Calculated properties

- Cu2MgO4 [R-3m]: r²SCAN maximum local moment m$_{max}$ 0.93 Bohr magnetons, J$_s$ 0.00 T, min(E$_{non}$-FM) − E$_{FM}$ -11.8 meV per magnetic atom
- Mo$_3$Mg$_2$F$_{15}$ [P2/m, no. 10]: r²SCAN maximum local moment m$_{max}$ 1.44 Bohr magnetons, J$_s$ 0.00 T, min(E$_{non}$-FM) − E$_{FM}$ -53 meV per magnetic atom
- Ni$_{12}$Sr [I4/mmm, no. 139]: r²SCAN maximum local moment m$_{max}$ 0.82 Bohr magnetons, J$_s$ 0.58 T, spin polarization ratio at the Fermi energy (absolute value) 76 %, min(E$_{non}$-FM) − E$_{FM}$ 81 meV per magnetic atom
- Tl$_2$CoZr$_6$ [P-62m, no. 189]: r²SCAN maximum local moment m$_{max}$ 0.14 Bohr magnetons, J$_s$ 0.09 T, spin polarization ratio at the Fermi energy (absolute value) 1 %, min(E$_{non}$-FM) − E$_{FM}$ 7 meV per magnetic atom